compound & case & functional & remark & frozen-atom removal energy (to take neutral HfCl4 far away with every atom frozen) [eV] \\
\hline
rearranged form of bare monoclinic HfO2(001), then modified (O replaced by 2 Cl: 5.7 per nm²) & recoil ejection of HfCl4 from the surface, kick along the outward normal to the group HfCl4 as a whole with ligands that it shared with its neighbours, which has 2 Hf-O and 3 Cl-Hf bonds to the surface and whose Hf lies 2.26 Å below the highest atom, 1.06 nm² cell at 0 K & RPBE on r2SCAN geometries & not checked against measurements & 6.07 \\